Task: estimate the PBE result for θ-Ni2Si (space group P63/mmc).
Answer: enthalpy of formation -0.5 eV per atom
In experiments on Ni2Si (anti-PbCl2 type, low-temperature form, Pnma), the formation enthalpy is -132 kJ/mol (298 K).

Task: estimate the PBE result for In₁₁Ni₁₅La₂ (space group No. 8).
Answer: lattice constant a 12.27 angstrom, b-axis lattice constant 12.49 angstrom, c 7.990 angstrom and angle β between the conventional lattice vectors a and c 130.3 °

Task: estimate the GW (G₀W₀@LDA) result for ordered Ba₀.₅Sr₀.₅O (space group No. 123).
Answer: calculated band gap 4.0 eV

Q: What does PBE give for NbVS₄ (space group No. 65) (ε_biax = +2% in the (001) plane)?
A: The lattice constant a is 8.471 angstrom, the b-axis lattice constant is 8.548 angstrom, the c is 3.274 angstrom, the ρ is 3.812 g/cc, the nearest-neighbor distance averaged over all atoms is 2.384 angstrom and the distance from niobium to the closest atom in its first coordination shell is 2.425 angstrom.

Task: estimate the LDA+U result for InCr₂LiF₈ (space group No. 97) (ε_biax = -2.4% in the (001) plane).
Answer: calculated band gap 1.7 eV

Task: estimate the HSE06@PBE result for ordered AlTe₀.₂₅Se₀.₂₅S₀.₅ (space group No. 6).
Answer: calculated smallest valence-to-conduction band gap at the same k-point 2.338 eV

Task: estimate the LDA result for Cd₃SeTe₂ (space group No. 156) (uniaxial [0001] strain of -3.6%).
Answer: mean transverse strain ε_trans 1.135 %

Q: What does PBEsol+D3(BJ) give for ordered MgS₀.₂₅Se₀.₂₅Te₀.₅ (space group No. 8)?
A: The harmonic mean of the directional hole effective masses is 0.554 m₀.

Q: What does LDA give for Co₇Mo₃W₃ (space group No. 160) (with the lattice vectors of Nb₃Mo₃Co₇)?
A: The D(E) averaged from about 0.4 eV below to about 0.4 eV above E_F is 1.142 states/eV per atom, the degree of spin polarisation around E_F is -3.22 % and the largest on-site spin moment is 0.699 Bohr magnetons.

Task: estimate the r2SCAN result for ordered MgS₀.₅Te₀.₅ (space group No. 160).
Answer: Hill-averaged shear modulus G_H 17.01 GPa, E_VRH 45.47 GPa, elastic stiffness c11 74.34 GPa, elastic stiffness c12 33.19 GPa and elastic stiffness c13 29.73 GPa

Q: What does r2SCAN give for Pb5Ge11 (space group P3m1)?
A: The D(E) averaged from about 0.4 eV below to about 0.4 eV above E_F is 0.177 states/eV per atom.

Q: What does LDA give for MoZrN₂ (space group No. 164)?
A: The mean atomic volume is 11 A^3/atom.